Compound & Symmetry & System & Theory & Remark & Result \\
\hline
zinc(II) oxide & - & Ir at the Zn position (IrZn), charge +1, spin 1, about Cs symmetry, nucleus: Zn with 4 O at 1.96 to 1.99 Å, 3.19 Å from the atom with the most spin, mean of 2 alike & PBEsol on HSE06 geometries & - & quadrupole coupling eQVzz/h of ⁶⁷Zn 8.64 MHz; net spin on the atom (in its Voronoi cell) 0.015 electrons \\
monoclinic IGZO & P2/m, No. 10 & Re at the Ga position (ReGa), Ga and Zn ordered in rows, charge +1, spin 3/2, about C1 symmetry, nucleus: Zn with 4 O at 1.95 to 1.98 Å, 3.52 Å from the atom with the most spin & r2SCAN on HSE06 geometries & - & quadrupole coupling eQVzz/h of ⁶⁷Zn -8.27 MHz; net spin on the atom (in its Voronoi cell) 0.016 electrons \\
α-Al2O3 & R-3c & Hf on Al's site next to Zn on Al's site, charge -1, spin 1/2, about C1 symmetry, nucleus: Zn with 6 O at 1.91 to 2.25 Å, part of the defect, 2.82 Å from the atom with the most spin & HSE & - & quadrupole coupling eQVzz/h of ⁶⁷Zn 17.8 MHz; field-gradient asymmetry η 0.51; net spin on the atom (in its Voronoi cell) 0.008 electrons; net s spin on the atom (in its PAW sphere) 0.001 electrons; net p spin on the atom (in its PAW sphere) 0.001 electrons; net d spin on the atom (in its PAW sphere) 0.001 electrons \\
wurtzite AlN & P63mc & Mg on Al's site next to Zn on Al's site, charge 0, spin 1, about Cs symmetry, nucleus: Zn with 4 N at 1.93 to 2.13 Å, part of the defect, 2.06 Å from the atom with the most spin & HSE & - & quadrupole coupling eQVzz/h of ⁶⁷Zn -40.4 MHz; field-gradient asymmetry η 0.77; net spin on the atom (in its Voronoi cell) 0.102 electrons; net s spin on the atom (in its PAW sphere) -0.027 electrons; net p spin on the atom (in its PAW sphere) 0.055 electrons; net d spin on the atom (in its PAW sphere) 0.085 electrons \\
cassiterite (stannic oxide) & - & Zn–N complex (ZnSn–NO), charge 0, spin 1/2, about C1 symmetry, nucleus: Zn with 5 O at 1.92 to 2.22 Å, part of the defect, 2.46 Å from the atom with the most spin & r2SCAN on HSE06 geometries & - & quadrupole coupling eQVzz/h of ⁶⁷Zn 16.5 MHz; net spin on the atom (in its Voronoi cell) 0.018 electrons \\
β-Ga2O3 & C2/m & Zn on Ga's site next to Zn on Ga's site, charge -1, spin 1/2, on the Ga site with 4 O at a mean 1.84 Å and the Ga site with 4 O at a mean 1.84 Å, about Cs symmetry, nucleus: Zn with 4 O at 1.89 to 1.99 Å, part of the defect, 1.99 Å from the atom with the most spin, mean of 2 alike & HSE & - & quadrupole coupling eQVzz/h of ⁶⁷Zn 22.0 MHz; field-gradient asymmetry η 0.64; net spin on the atom (in its Voronoi cell) 0.005 electrons; net s spin on the atom (in its PAW sphere) -0.004 electrons; net p spin on the atom (in its PAW sphere) -0.006 electrons; net d spin on the atom (in its PAW sphere) 0.014 electrons \\
silicon & - & Zn–Bi complex (ZnSi–BiSi), charge 0, spin 1/2, about Cs symmetry, nucleus: Zn with 3 Si at 2.33 to 2.44 Å and 1 Bi at 2.66 Å, part of the defect, 2.44 Å from the atom with the most spin & r2SCAN on HSE06 geometries & probably depends on the cell's size & quadrupole coupling eQVzz/h of ⁶⁷Zn -34.2 MHz; net spin on the atom (in its Voronoi cell) 0.094 electrons \\